Calculated properties

lanthanum fluoride molybdate (space group C2/m, #12), (001) surface plane, O termination above Mo
functional: r²SCAN
surface energy γ: 0.3 J m⁻²

CoPtTe₄ (space group P2/m, #10), (100) surface plane, 2 Te termination above CoPt
functional: r²SCAN+rVV10
surface energy γ: 0.3 J m⁻²

ZnInAlO₄ (space group Cmcm, #63), (010) surface plane, 2 O termination above Zn
functional: r²SCAN
surface energy γ: 1.3 J m⁻²

Zr₄N₃ (space group I4/mmm, #139), (101) surface plane, half a plane of Zr termination above ZrN
functional: r²SCAN
surface energy γ: 2.2 J m⁻²

yttrium oxyfluoride (space group Pnma, #62), (100) surface plane, F termination above Y
functional: r²SCAN
surface energy γ: 0.7 J m⁻²

BaGe₅ (space group Imma, #74), (001) surface plane, Ba termination above 2 Ge
functional: r²SCAN
surface energy γ: 0.4 J m⁻²

TlSe-type InGaTe₂, (101) surface plane, Te termination above InGa
functional: r²SCAN+rVV10
surface energy γ: 0.5 J m⁻²

Mn₃Al₂Si₃ (space group P-1, #2), (010) surface plane, Si termination above MnAl₂
functional: r²SCAN
surface energy γ: 1.6 J m⁻²

rock-salt lead polonide, (111) surface plane, half a plane of Po termination above Pb
functional: r²SCAN+rVV10
surface energy γ: 0.6 J m⁻²

Zr₂SbP (space group P6₃/mmc, #194), (10-10) surface plane, Sb (out of Zr₂Sb) termination above 2 Zr (out of Zr₂Sb) and 2 P
functional: r²SCAN
surface energy γ: 1.2 J m⁻²

yttrium sulfide (space group Pnma, #62), (001) surface plane, Y termination above S
functional: r²SCAN
surface energy γ: 1.0 J m⁻²

ZnInON (space group Pmc2₁, #26), (110) surface plane, ZnInON termination above ZnInON
functional: r²SCAN
surface energy γ: 1.4 J m⁻²

SrSn₄Te₅ (space group Immm, #71), (105) surface plane, SrSn₄Te₅ termination above SrSn₄Te₅
functional: r²SCAN+rVV10
surface energy γ: 0.3 J m⁻²

K2Co(HPO3)2·2H2O (space group C2/m), (20-1) surface, ending in K over O
functional: r²SCAN+U
surface energy γ: 0.4 J m⁻²

FeSO4 (space group Pnma), (100) surface, ending in half a plane of Fe over 3 O
functional: r²SCAN+U
surface energy γ: 0.8 J m⁻²

Tb₇FeI₁₂ (space group R-3, #148), (10-10) surface plane, I termination above I, I, Tb, I, Tb, I, I, Tb and TbFe
functional: r²SCAN+rVV10
surface energy γ: 0.2 J m⁻²